First-principles data

non-crystalline InGaZnO4 formed by cooling at 270 kelvin per picosecond, In atom (bonded to 6 O; 2.68 Å from the defect) at interstitial H (charge +1; as a hydroxyl; nearest metals Ga at 2.4 Å, Ga at 2.6 Å, In at 2.7 Å, In at 2.8 Å and Ga at 2.9 Å) by DFT (r2SCAN) (remark: not checked against measurements; a learned potential made the glass; without the cell's charged background, about 0.2 eV higher per unit of positive charge; with the core hole its sign may differ) => initial-state contribution to the In 1s binding energy shift from the average over In atoms in the defect-free film 0.37 eV, change in the atom's initial-state In 1s binding energy on introducing the defect 0.36 eV